First-principles data

HSE06 run on BeZn4S5 (I-4m2), (100) surface, 3.7 Å film finished: ionization potential = 6.70 eV
vdW-DF-C09 run on InSe, sheet finished: ionization potential = 6.14 eV
HSE06 run on NaCrF6 (Fm-3m), (001) surface, 12.2 Å film finished: ionization potential = 10.11 eV
r²SCAN run on WMo4S10 (Cm), sheet, 1 layer finished: ionization potential = 6.09 eV
GGA-PBEsol run on Cs2RbScF6(110) surface (Fm-3m, cubic), thickness t = 6.6 Å finished: ionization potential = 6.90 eV
r²SCAN run on SrCaSn (F-43m), (110) surface, 8.2 Å film finished: ionization potential = 3.33 eV
HISS run on Ca2CdAsBi (Cmc21), (110) surface, 8.6 Å film finished: ionization potential = 3.39 eV
N12-SX run on Ba2InO3Br (P4/nmm), (100) surface, 6.4 Å film finished: ionization potential = 5.03 eV
r²SCAN run on Li3CuCl4(11-20) surface (R3m, rhombohedral), thickness t = 5.7 Å finished: ionization potential = 5.28 eV
HSE06 run on GeTe, ultrathin sheet (remark: doubtful) finished: ionization potential = 5.81 eV
HSE06 run on AcOCl(100) surface (P4/nmm, tetragonal), thickness t = 8.4 Å finished: ionization potential = 6.24 eV
optB86b-vdW run on ordered Mg0.25Cd0.75S0.25Te0.75(11-20) surface (P3m1, trigonal), thickness t = 11.1 Å finished: ionization potential = 5.46 eV